Calculated properties

1. rhombohedral Pt4Cu3 (R3, no. 146): r2SCAN meta-GGA nearest neighbours (Pt–Cu) 2.65 Å
2. cubic Zr6Ni16Ga7 (Fm-3m, no. 225): r2SCAN meta-GGA absorption of a small sphere in water (400 to 700 nm) 16 μm²/μm³, absorption of a small sphere in water (700 to 1350 nm) 4.9 μm²/μm³
3. beta-AuSe (C2/m): r2SCAN meta-GGA reflectance (450 nm) 34 %, reflectance (550 nm) 36 %, reflectance (633 nm) 36 %, reflectance (650 nm) 36 %
4. orthorhombic Ca4AgInN2 (Amm2, no. 38): r2SCAN meta-GGA absorption of a small sphere in water (400 to 700 nm) 27 μm²/μm³, absorption of a small sphere in water (700 to 1350 nm) 8.8 μm²/μm³